Compound, Space group, Case, Theory, Remark, Result
Zn₂Ag₃La, "P6₃/mmc, #194", -, PBEsol, -, K_0 80 GPa
PbCa₂I₆, "P-31m, #162", "two-dimensional crystal, 1 ML", HSE06+D3, -, effective mass of electrons 0.69 m0
SnHgK₂Se₄, "I-42m, #121", -, PBEsol, -, calculated lowest direct band-gap energy E_dir 1.535 eV
W₂Nb₅Ta, "I4/mmm, #139", -, PET-MAD-S 1.6 (machine-learned potential), without LO-TO splitting, maximum zone-center phonon frequency (no LO-TO splitting) 208 cm^-1
SnKH, "P2₁/m, #11", -, r²SCAN+SOC, -, effective mass of electrons 0.15 m0
SnCoF₆, "R-3, #148", "(10-10) face, 6.0 Å thick layer", WC, -, E_vac − E_CBM 6.44 eV
MoIr2, I41/amd, "(101) surface, 7.6 Å film", SCAN+rVV10, -, vacuum work function 5.04 eV
AlAgY, "P31m, #157", "substitutional Pb impurity at the Ag site (next to 6 Al and 3 Y), 1-in-9 replacement", optPBE-vdW, doubtful: it includes the strain energy of another functional's geometry, ΔE_sub 0.89 eV
SnGe₂SiSe₈, "P2, #3", "substitutional In impurity at the Ge site (site 2 of 2), 1-in-8 replacement", PBEsol, "doubtful: the moment doesn't fit the electron count, so bands are partly filled on this k-mesh", net spin magnetic moment per cell 0.735 Bohr magnetons; largest local magnetic moment (spin contribution) 0.057 Bohr magnetons
AlZn₃Sc₄, "R-3m, #166", -, PBEsol, -, mean atomic volume 18.2 Å3/atom
AlInNSb, "P3m1, #156", -, PBEsol, without LO-TO splitting, maximum zone-center phonon frequency (no LO-TO splitting) 661 cm^-1
La2Mo2C3, C2/m, "(010) surface, 5.1 Å film", r2SCAN, -, vacuum work function 2.85 eV
AlCuAg, "P2₁/m, #11", "(010) face, 6.6 Å thick layer", optPBE-vdW, doubtful, vacuum work function 4.64 eV
Zr6C5, C2/m, "(110) surface, 14.2 Å film", r2SCAN, -, calculated bandgap 0.00 eV
VNiGa, P-6m2, "(11-20) surface, 8.1 Å film", HSE03, doubtful: it includes the strain energy of another functional's geometry, surface energy 2.16 J m-2
Co₅Si, "P4/mmm, #123", "(101) face, 5.0 Å thick layer", HSE06, doubtful, vacuum work function 4.15 eV
Ga₂In₂S₃Te₃, -, two-dimensional crystal, vdW-DF2, doubtful, VBM depth below vacuum 5.06 eV
Si₂Te₂I, "P-1, #2", "two-dimensional crystal, 4 layers thick", mTASK, -, VBM depth below vacuum 5.00 eV
CsO, Cmce, "(110) surface, 10.6 Å film", HSE06, -, VBM depth below vacuum 2.67 eV
Cr₆ScGe₆, "P6/mmm, #191", -, r2SCAN, -, mean atomic volume 13.8 Å3/atom
Ca9In3N2, P-3m1, "neutral In vacancy (site 2 of 2), 28-atom cell", LDA, "doubtful: the average over energy may be far from the value at the Fermi level itself, and can even change the other way", density of states within about 0.4 eV of the Fermi energy 0.690 states/eV per atom
In₂Ag₄Cu₂Au, "Cm, #8", -, r2SCAN, -, K_0 106 GPa
ZnLaPS, "R-3m, #166", "(11-20) face, 10.8 Å thick layer", HSE06, -, E_vac − E_CBM 2.66 eV
Ti₂CF₂ MXene, -, -, r²SCAN+D3(BJ), -, cell length a 3.034 angstrom; lattice constant c 6.925 angstrom